First-principles data

| crystal | space group | system | method | result |
|---|---|---|---|---|
| La3SeO3 | No. 148 | N-on-O substitution, 4.17% N | r²SCAN | lattice constant a 7.054 Å; cell length c 21.52 Å; average distance from the dopant site to its 4 nearest neighbors 2.387 Å; volume change per atom 0.574 % |
| MgH4O2I2 | No. 12 | Se-on-I substitution, 1 in 6 | HSE06 | lattice constant a 10.22 Å; cell parameter along the b axis 8.838 Å; cell length c 4.233 Å; average distance from the dopant site to its 2 nearest neighbors 2.686 Å; volume change per atom -1.613 % |